Simulation summary

When a terbium-on-magnesium substitution (TbMg) in β-magnesium molybdate (Wyck. 4i, x/a = 0.2, y/b = 0, z/c = 0.36) is calculated with r2SCAN with HSE06 band edges (remark: further charges may be stable; 4f levels left out), the (+1/0) level relative to the valence band maximum is 3.56 eV and the (+1/0) level's depth below the conduction band minimum is 1.63 eV. When Ga on La's site in NaLaGa4S8 (Fddd) (site 8b at 0.12 0.12 0.62) is calculated with r2SCAN with HSE06 band edges (remark: further charges may be stable), the full width at half maximum of the emission band at 300 K for hole capture at charge -1 is 0.47 eV. We ran r2SCAN+rVV10 with HSE06 band edges on a phosphorus-on-sulfur substitution (PS) in RbPaS₃ (Pm-3m) (growth conditions most conducive to defect formation) and found that its formation energy with the Fermi level at midgap is 1.38 eV. When the nitrogen vacancy (VN) in Ba₃P₆O₆N₈ (P-3) (Wyckoff site 6g, x = 0.02, y = 0.33, z = 0.4) is calculated with r2SCAN with HSE06 band edges (remark: further charges may be stable), the (+1/0) level relative to the valence band maximum is 2.90 eV, the (+1/0) level's depth below the conduction band minimum is 3.13 eV, the (0/−1) level relative to the valence band maximum is 3.07 eV, the (0/−1) level's depth below the conduction band minimum is 2.96 eV, the (−1/−2) level relative to the valence band maximum is 4.42 eV and the (−1/−2) level's depth below the conduction band minimum is 1.60 eV. When a magnesium-on-boron substitution paired with a magnesium-on-boron substitution (MgB–MgB) in boron nitride (F-43m) is calculated with PBE0, the pair binding energy (isolated defects minus complex) for Mg_B⁰ + Mg_B⁰ ⇌ (Mg_B-Mg_B)⁰ is 0.41 eV, the pair binding energy (isolated defects minus complex) for Mg_B⁻¹ + Mg_B⁰ ⇌ (Mg_B-Mg_B)⁻¹ is 0.47 eV and the pair binding energy (isolated defects minus complex) for Mg_B⁻¹ + Mg_B⁻¹ ⇌ (Mg_B-Mg_B)⁻² is -0.82 eV. We ran hybrid DFT (HSE06) on a boron-on-gallium substitution paired with a boron-on-gallium substitution (BGa–BGa) in zinc-blende gallium arsenide and found that its pair binding energy (isolated defects minus complex) for p-type limit, EF = Ev is -0.15 eV, its pair binding energy (isolated defects minus complex) for EF = Ev + Eg/2 is -0.15 eV, its pair binding energy (isolated defects minus complex) for n-type limit, EF = Ec is -0.15 eV and its pair binding energy (isolated defects minus complex) for neutral defects is -0.15 eV. We ran hybrid DFT (HSE06) on migration of the sulfur interstitial in yttria (bixbyite, doubly positive) (remark: this method missed its lab check) and found that its 3D migration barrier is 1.28 eV. When Cu2ZnSiS4 (Pc) is calculated with r2SCAN with HSE06 band edges, the p-type pinning energy E_pin(p) − E_VBM is 0.32 eV and the n-type pinning energy below the conduction band minimum is 1.67 eV. We ran DFT (r2SCAN) on the (112) surface of CaNiIn4 (Cmcm) (ending in In over Ni) and found that its surface formation energy is 0.77 J m-2. We ran r2SCAN with HSE06 band edges on the calcium self-interstitial (Caᵢ) in chromatite (calcium chromate) (growth conditions most conducive to defect formation) (remark: further charges may be stable) and found that its formation energy at the VBM for charge state +2 is -3.42 eV, its formation energy at the VBM for charge state +1 is -0.96 eV and its formation energy at the VBM for charge state 0 is 2.16 eV. When a random substitutional alloy of BiAs₀.₇₅V₀.₂₅O₄ (I4₁/a) is calculated with DFT (r2SCAN), the average volume per atom is 12.7 A^3/atom. When a random alloy of Al0.75Mo0.25N (P63mc) is calculated with DFT (r2SCAN), the mean magnitude of ms(Mo) inside atomic spheres is 0.21 μB. When the calcium vacancy (VCa) in calcium diselenite (Pbca) (growth conditions most conducive to defect formation) is calculated with r2SCAN with HSE06 band edges, the formation energy with the Fermi level at midgap is 1.41 eV. We ran DFT (r2SCAN) on a (10-10)-oriented Gd₃MnAlS₇ surface (P6₃) (outermost layer a half layer of Mn, subsurface 2 S, from the bulk band edges) and found that its electron affinity is 3.29 eV. We ran r2SCAN with HSE06 band edges on a lithium-on-calcium substitution (LiCa) in lakargiite (calcium zirconate) and found that its (0/−1) level relative to the valence band maximum is 0.95 eV and its (0/−1) level's depth below the conduction band minimum is 4.69 eV. When a lanthanum-on-calcium substitution (LaCa) in calcium pyrotantalate (C2/m) is calculated with r2SCAN with HSE06 band edges, the (+1/0) level relative to the valence band maximum is 5.05 eV and the (+1/0) level's depth below the conduction band minimum is 1.20 eV. When F on Te's site in Cd4Te3S (Pmn21) (site 2a at 0 0.16 0.62, in the growth that favours it most) is calculated with r2SCAN+rVV10 with HSE06 band edges, the formation energy with the Fermi level at midgap is 1.19 eV. When a titanium-on-aluminum substitution (TiAl) in Ca₄Al₂Si₂O₁₁ (C2) (growth conditions most conducive to defect formation) is calculated with r2SCAN with HSE06 band edges, the formation energy at the VBM for charge state +1 is -3.31 eV, the formation energy at the VBM for charge state 0 is 0.94 eV, the formation energy at the VBM for charge state -1 is 6.49 eV, the formation energy at the VBM for charge state -2 is 12.59 eV and the formation energy at the VBM for charge state -3 is 18.76 eV. When the neutral rhodium vacancy (VRh) in La₂Rh₃Si₅ (Ibam) (under Rh-rich conditions, 8j site with fractional coordinates 0.11, 0.64, 0) is calculated with DFT (r2SCAN), the formation energy E_f is 2.76 eV. We ran hybrid DFT (HSE06) on a sulfur-on-nitrogen substitution paired with a germanium-on-gallium substitution (SN–GeGa) in wurtzite gallium nitride and found that its pair binding energy (isolated defects minus complex) for Ge_Ga⁺¹ + S_N⁺¹ ⇌ (Ge_Ga-S_N)⁺² is -0.75 eV. When a magnesium-on-aluminum substitution (MgAl) in strontium dialuminate (C2/c) (Wyckoff position 8f (0.12, 0.44, 0.77)) is calculated with r2SCAN with HSE06 band edges, the emission linewidth at 300 K for electron capture by the 0 charge state is 0.79 eV. We ran r2SCAN+rVV10 on tantalum dioxybromide (Cmcm) and found that its computed single-layer band gap is 2.08 eV, its computed monolayer direct band gap is 2.24 eV and its computed monolayer band gap with spin-orbit coupling is 2.08 eV. When a (0 1 0)-oriented double perovskite YNMO surface (outermost layer O, subsurface O and Y, from the bulk band edges) is calculated with r2SCAN+U, the ionization potential (IP) is 6.32 eV. When a nickel-on-copper substitution (NiCu) in CuBO₂ (I-42d) (growth conditions most conducive to defect formation) is calculated with r2SCAN with HSE06 band edges, the formation energy at the VBM for charge state +1 is -0.67 eV, the formation energy at the VBM for charge state 0 is 0.88 eV and the formation energy at the VBM for charge state -1 is 4.27 eV. We ran DFT (r2SCAN) on a (0001)-oriented Ba₃(BO₃)P surface (P6₃/mmc) (outermost layer a half layer of P, subsurface Ba, from the bulk band edges) and found that its ionization potential (IP) is 4.29 eV. When a titanium-on-niobium substitution (TiNb) in sulvanite Cu₃NbTe₄ (growth conditions most conducive to defect formation) is calculated with r2SCAN+rVV10 with HSE06 band edges, the formation energy with the Fermi level at midgap is -0.24 eV. When a (10-11)-oriented BaAgSb surface (P6₃/mmc) (outermost layer a half layer of Ba, subsurface Ag, from the bulk band edges) is calculated with hybrid DFT (HSE06), the ionization potential (IP) is 2.47 eV. We ran r2SCAN+rVV10 on a (1 0 1)-oriented ordered In₀.₅Ga₀.₅Bi surface (I-42d) (outermost layer a half layer of Bi, subsurface In) and found that its surface formation energy is 0.54 J m-2. We ran hybrid DFT (HSE06) on migration of the sulfur interstitial in germanium (diamond-cubic, net charge 0) and found that its 3D migration barrier is 1.57 eV. We ran DFT (r2SCAN) on a (1 1 0)-oriented CuInSeS surface (Cc) (outermost layer Cu, subsurface S, from the bulk band edges) and found that its electron affinity is 4.92 eV. When the iron vacancy (VFe) in MoFe₂P₁₂ (Pbcn) is calculated with r2SCAN with HSE06 band edges (remark: further charges may be stable), the number of unpaired electrons (q = 0) is 2 and the number of unpaired electrons (q = -1) is 1. When a (0 0 1)-oriented Zn₂OS surface (I-42d) (outermost layer a half layer of Zn, subsurface OS, from the bulk band edges) is calculated with DFT (r2SCAN), the electron affinity is 3.99 eV.